Computed values

the reaction Al(CH3)3I* → Al(CH3)3* + I* on Al-terminated Al3Ta(110) | rev-vdW-DF2 (remark: this method puts whole depositions too far uphill) | reaction energy (each species adsorbed separately): -0.51 eV